DFT results

a-Si3N4 with 4.3 NH2/nm² and 4.3 NH/nm², reaction Mo(CO)6 → Mo(CO)5* + CO at a full inhibitor layer of butylamine (bound by BuNH2 → C4H11N*; 1.7 per nm²), 1.16 nm² surface unit cell; r2SCAN+rVV10 (remark: one patch of a glass that a learned potential made; the reference layer relaxed to a lower form; the slab has a lower form); partial charge of the reacting N atom at the transition state from Bader analysis: -1.50 e; partial charge of the reacting Mo atom at the transition state from Bader analysis: 1.45 e; partial charge of the reacting C atom at the transition state from Bader analysis: 1.10 e